Computed values

* amorphous In-Zn-O with In:Zn = 2:1, O atom (bonded to 3 In; to 3 In and 1 Zn without the defect; 2.61 Å from the defect) at an O vacancy holding two H (charge +2; as one H on metal and a hydroxyl; the missing O was bonded to 4 In; nearest metals In at 2.1 Å, In at 2.3 Å, In at 2.3 Å, In at 2.7 Å and Zn at 3.7 Å): DFT (r2SCAN) (remark: such values missed their lab check; a learned potential made the glass) quadrupole coupling C_Q of ¹⁷O 4.69 MHz, field-gradient asymmetry η 0.57
* In-Ga-Zn oxide (amorphous, 2:3:1 metal atomic ratio), O atom (bonded to 2 In and 1 Ga; 3.63 Å from the defect) at an O vacancy with one H 2.5 Å away (charge -1; as H on metal; the missing O was bonded to 2 In, 1 Ga and 1 Zn; the metals nearest to the vacant site are In at 1.6 Å, Ga at 1.7 Å, Zn at 2.3 Å, In at 2.6 Å and In at 3.5 Å): DFT (r2SCAN) (remark: such values missed their lab check; a learned potential made the glass; metals trap two of the electrons, and in HSE06 such forms are almost never as stable as charge +1) quadrupole coupling C_Q of ¹⁷O 5.61 MHz, field-gradient asymmetry η 0.46
* In-Ga-Zn oxide (amorphous, 5:1:6 metal atomic ratio), O atom (bonded to 2 In and 1 Zn; 3.18 Å from the defect) at an O vacancy (charge +2; the missing O was bonded to 2 In and 1 Ga; nearest metals Ga at 1.8 Å, In at 2.4 Å, In at 2.6 Å, Zn at 3.2 Å and In at 3.5 Å): DFT (r2SCAN) (remark: such values missed their lab check; a learned potential made the glass) quadrupole coupling C_Q of ¹⁷O 6.41 MHz, field-gradient asymmetry η 0.45
* amorphous In-Zn-O with In:Zn = 5:1, O atom (bonded to 4 In; 3.87 Å from the defect) at an O vacancy holding one H (charge +1; as H on metal; the missing O was bonded to 2 In and 2 Zn; nearest metals Zn at 1.9 Å, In at 2.2 Å, In at 2.3 Å, Zn at 2.7 Å and In at 3.8 Å): DFT (r2SCAN) (remark: such values missed their lab check; a learned potential made the glass) quadrupole coupling C_Q of ¹⁷O 2.40 MHz, field-gradient asymmetry η 0.40
* In-Ga-Zn oxide (amorphous, 3:1:1 metal atomic ratio), O atom (bonded to 2 In and 1 Ga; to 2 In and 2 Zn without the defect; 3.60 Å from the defect) at interstitial H (charge -1; as a hydroxyl; nearest metals Zn at 2.4 Å, In at 2.6 Å, Ga at 2.6 Å, In at 2.7 Å and In at 2.9 Å): LAK on r2SCAN geometries (remark: such values missed their lab check; a learned potential made the glass; metals trap two of the electrons, and in HSE06 such forms are almost never as stable as charge +1; includes a lasting rearrangement of the glass) quadrupole coupling C_Q of ¹⁷O 3.62 MHz
* amorphous Ga-Zn-O with Ga:Zn = 1:1, O atom (bonded to 3 Ga at 1.86 to 1.94 Å), quenched, defect-free, sample ID 4: HSE06 on r2SCAN geometries (remark: such values missed their lab check; a learned potential made the glass) quadrupole coupling C_Q of ¹⁷O 5.86 MHz
* amorphous In-Ga-Zn oxide (In:Ga:Zn = 3:2:1), O atom (bonded to 2 In and 1 Ga; 2.74 Å from the defect) at interstitial H (charge +1; as a hydroxyl; nearest metals Zn at 2.4 Å, Ga at 2.5 Å, Zn at 2.5 Å, In at 2.9 Å and In at 3.1 Å): LAK on r2SCAN geometries (remark: such values missed their lab check; a learned potential made the glass) quadrupole coupling C_Q of ¹⁷O 3.99 MHz
* amorphous In-Ga-O with In:Ga = 3:1, O atom (bonded to 3 In and 1 Ga; 3.52 Å from the defect) at an O vacancy holding one H (charge +1; as H on metal; the missing O was bonded to 3 In and 1 Ga; nearest metals Ga at 2.0 Å, In at 2.1 Å, In at 2.2 Å, In at 2.4 Å and In at 3.6 Å): DFT (r2SCAN) (remark: such values missed their lab check; a learned potential made the glass) quadrupole coupling C_Q of ¹⁷O -2.31 MHz, field-gradient asymmetry η 0.57
* amorphous In-Zn-O with In:Zn = 1:1, O atom (neighbours Zn at 1.91 Å (which has 4 O), In at 2.12 Å (5 O), In at 2.13 Å (6 O), In at 2.52 Å (4 O); 3.52 Å from the defect) at an O vacancy holding one H (charge -1; as H on metal; the missing O was bonded to 3 In; nearest metals In at 2.1 Å, In at 2.2 Å, In at 2.3 Å, Zn at 3.1 Å and Zn at 3.2 Å): HSE06 on r2SCAN geometries (remark: such values missed their lab check; a learned potential made the glass; it may ionize in a larger cell; metals trap two of the electrons, and in HSE06 such forms are almost never as stable as charge +1) quadrupole coupling C_Q of ¹⁷O -2.85 MHz, field-gradient asymmetry η 0.79
* amorphous In-Zn-O with In:Zn = 1:2, O atom (neighbours Zn at 1.89 Å (which has 4 O), Zn at 1.92 Å (4 O), Zn at 2.04 Å (3 O), Zn at 2.10 Å (4 O); 2.46 Å from the defect) at an O vacancy holding one H (charge -1; as H on metal; the missing O was bonded to 4 Zn; nearest metals Zn at 1.6 Å, Zn at 1.6 Å, Zn at 1.8 Å, Zn at 2.1 Å and Zn at 3.3 Å): HSE06 on r2SCAN geometries (remark: such values missed their lab check; a learned potential made the glass; it may ionize in a larger cell; metals trap two of the electrons, and in HSE06 such forms are almost never as stable as charge +1) quadrupole coupling C_Q of ¹⁷O -2.38 MHz, field-gradient asymmetry η 0.41
* In-Ga-Zn oxide (amorphous, 4:2:3 metal atomic ratio), O atom (bonded to 2 In and 1 Ga; 3.76 Å from the defect) at an O vacancy with one H 2.7 Å away (charge -1; as H on metal; the missing O was bonded to 1 In, 1 Ga and 1 Zn; the metals nearest to the vacant site are Zn at 1.8 Å, In at 1.8 Å, In at 2.8 Å, In at 2.9 Å and Ga at 3.1 Å): LAK on r2SCAN geometries (remark: such values missed their lab check; a learned potential made the glass; metals trap two of the electrons, and in HSE06 such forms are almost never as stable as charge +1) quadrupole coupling C_Q of ¹⁷O 5.77 MHz
* amorphous Ga-Zn oxide (Ga:Zn = 5:1), O atom (bonded to 3 Ga at 1.83 to 1.98 Å), defect-free, quenched sample 6: HSE06 on r2SCAN geometries (remark: such values missed their lab check; a learned potential made the glass) quadrupole coupling C_Q of ¹⁷O 4.76 MHz
* amorphous Ga-Zn-O with Ga:Zn = 1:5, O atom (bonded to 1 Ga and 3 Zn; 3.58 Å from the defect) at an O vacancy (charge +2; the missing O was bonded to 1 Ga and 3 Zn; nearest metals Zn at 2.0 Å, Zn at 2.4 Å, Zn at 2.6 Å, Ga at 2.6 Å and Zn at 3.0 Å): LAK on r2SCAN geometries (remark: such values missed their lab check; a learned potential made the glass) quadrupole coupling C_Q of ¹⁷O 3.60 MHz
* amorphous In-Ga-O with In:Ga = 1:2, O atom (bonded to 2 In and 2 Ga at 1.86 to 2.36 Å), quenched, defect-free, sample ID 8: DFT (r2SCAN) (remark: such values missed their lab check; a learned potential made the glass) quadrupole coupling C_Q of ¹⁷O -2.69 MHz, field-gradient asymmetry η 0.52
* amorphous In-Ga oxide (In:Ga = 1:5), O atom (bonded to 2 Ga; to 3 Ga without the defect; 1.68 Å from the defect) at an O vacancy with two H 4.2 and 7.2 Å away (charge +2; as one H on metal and a hydroxyl; the missing O was bonded to 3 Ga; the metals nearest to the vacant site are Ga at 1.9 Å, Ga at 2.2 Å, Ga at 2.3 Å, Ga at 3.0 Å and Ga at 3.0 Å): LAK on r2SCAN geometries (remark: such values missed their lab check; a learned potential made the glass) quadrupole coupling C_Q of ¹⁷O 5.54 MHz
* amorphous Ga-Zn-O with Ga:Zn = 1:2, O atom (bonded to 1 Ga and 3 Zn; to 1 Ga and 2 Zn without the defect; 2.70 Å from the defect) at an O vacancy holding two H (charge 0; as two H on metals; the missing O was bonded to 2 Ga and 1 Zn; nearest metals Zn at 1.7 Å, Ga at 2.3 Å, Ga at 2.3 Å, Zn at 3.4 Å and Ga at 3.4 Å): HSE06 on r2SCAN geometries (remark: such values missed their lab check; a learned potential made the glass) quadrupole coupling C_Q of ¹⁷O 2.11 MHz
* amorphous In-Ga-Zn oxide (In:Ga:Zn = 2:1:2), O atom (bonded to 1 In and 3 Zn; 2.63 Å from the defect) at an O vacancy holding one H (charge +1; as H on metal; the missing O was bonded to 1 Ga and 3 Zn; nearest metals Zn at 2.0 Å, Zn at 2.2 Å, Ga at 2.3 Å, Zn at 2.7 Å and Zn at 3.3 Å): LAK on r2SCAN geometries (remark: such values missed their lab check; a learned potential made the glass) quadrupole coupling C_Q of ¹⁷O 1.72 MHz
* amorphous In-Ga oxide (In:Ga = 2:1), O atom (bonded to 2 In and 1 Ga; 3.85 Å from the defect) at interstitial H (charge -1; as a hydroxyl; nearest metals Ga at 2.4 Å, In at 2.5 Å, In at 2.7 Å, In at 2.9 Å and In at 3.0 Å): LAK on r2SCAN geometries (remark: such values missed their lab check; a learned potential made the glass; the structure isn't a minimum in HSE06; it may ionize in a larger cell; metals trap two of the electrons, and in HSE06 such forms are almost never as stable as charge +1) quadrupole coupling C_Q of ¹⁷O 4.57 MHz
* amorphous In-Zn-O with In:Zn = 1:5, O atom (bonded to 1 In and 3 Zn; 2.40 Å from the defect) at an O vacancy (charge +2; the missing O was bonded to 1 In and 2 Zn; nearest metals In at 2.1 Å, Zn at 2.3 Å, Zn at 2.4 Å, Zn at 3.1 Å and Zn at 3.1 Å): HSE06 on r2SCAN geometries (remark: such values missed their lab check; a learned potential made the glass) quadrupole coupling C_Q of ¹⁷O -3.26 MHz
* In-Ga-Zn oxide (amorphous, 4:1:1 metal atomic ratio), O atom (bonded to 4 In; 2.76 Å from the defect) at an O vacancy holding one H (charge -1; as H on metal; the missing O was bonded to 4 In; nearest metals In at 1.6 Å, In at 2.0 Å, In at 2.3 Å, In at 2.7 Å and In at 3.8 Å): LAK on r2SCAN geometries (remark: such values missed their lab check; a learned potential made the glass; it may ionize in a larger cell; metals trap two of the electrons, and in HSE06 such forms are almost never as stable as charge +1) quadrupole coupling C_Q of ¹⁷O 2.95 MHz
* amorphous Ga-Zn-O with Ga:Zn = 2:1, O atom (bonded to 2 Ga and 2 Zn; 3.87 Å from the defect) at interstitial H (charge +1; as a hydroxyl; nearest metals Ga at 2.3 Å, Ga at 2.6 Å, Ga at 2.7 Å, Ga at 3.1 Å and Ga at 3.3 Å): DFT (r2SCAN) (remark: such values missed their lab check; a learned potential made the glass; includes a lasting rearrangement of the glass) quadrupole coupling C_Q of ¹⁷O 3.47 MHz, field-gradient asymmetry η 0.37
* In-Ga-Zn oxide (amorphous, 10:1:1 metal atomic ratio), O atom (bonded to 2 In and 1 Ga; 3.65 Å from the defect) at interstitial H (charge +1; as a hydroxyl; nearest metals In at 2.7 Å, In at 2.7 Å, In at 2.7 Å, In at 3.2 Å and In at 3.2 Å): DFT (r2SCAN) (remark: such values missed their lab check; a learned potential made the glass; the structure isn't a minimum in HSE06) quadrupole coupling C_Q of ¹⁷O 3.94 MHz, field-gradient asymmetry η 0.35
* In-Ga-Zn oxide (amorphous, 1:3:2 metal atomic ratio), O atom (bonded to 1 In and 2 Ga; 2.91 Å from the defect) at an O vacancy holding one H (charge +1; as H on metal; the missing O was bonded to 2 Ga and 1 Zn; nearest metals Ga at 1.8 Å, Ga at 1.9 Å, Zn at 2.2 Å, Ga at 2.9 Å and Zn at 3.4 Å): DFT (r2SCAN) (remark: such values missed their lab check; a learned potential made the glass) quadrupole coupling C_Q of ¹⁷O 4.63 MHz, field-gradient asymmetry η 0.24
* In-Ga-Zn oxide (amorphous, 1:2:1 metal atomic ratio), O atom (bonded to 1 In and 3 Ga; 2.67 Å from the defect) at an O vacancy (charge 0; the missing O was bonded to 1 In and 3 Ga; nearest metals Ga at 1.4 Å, In at 2.0 Å, Ga at 2.3 Å, Ga at 2.6 Å and Ga at 3.5 Å): HSE06 on r2SCAN geometries (remark: such values missed their lab check; a learned potential made the glass; the sign means little, as η is near 1) quadrupole coupling C_Q of ¹⁷O -3.26 MHz